Simulation summary

1. otherwise clean AlN(10-10), reaction In(CH3)2* → InCH3* + CH3* (decomposition of an adsorbed fragment; the group's CH3 moves to a surface Al atom that is three or more bonds from its site, and its In atom bonds to a surface N atom that is two bonds from its site) at two bonded surface atoms (Al-H and N-In(CH3)2), simulation box cross-sectional area: 1.23 nm2: r2SCAN+rVV10 (remark: not checked against measurements) reaction energy -0.34 eV, reaction energy (to the product, at the best site found) -0.47 eV